Computed values

## amorphous SiO2 surface with an OH density of 4.1 nm⁻², reaction O-H* + SiH3(NSi2H6) → O-SiH3* + disilazane, slab cell with a surface area of 1.45 nm²
rev-vdW-DF2//r2SCAN+rVV10 results
remark: r2SCAN+rVV10 missed its lab check on barriers; one patch of a glass that a learned potential made; the slab has a lower form
reaction barrier from the adsorbed state: 0.52 eV
transition-state energy referenced to the reactants at infinite separation: -0.15 eV

## Si(110) covered by a monolayer of hydrogen (one atom bound to each uppermost Si), reaction Si-H* + PH3 → Si-PH2* + H2, slab cell with a surface area of 1.25 nm²
optB88-vdW//r2SCAN+rVV10 results
remark: r2SCAN+rVV10 missed its lab check on barriers
reaction barrier from the adsorbed state: 2.21 eV
transition-state energy referenced to the reactants at infinite separation: 2.00 eV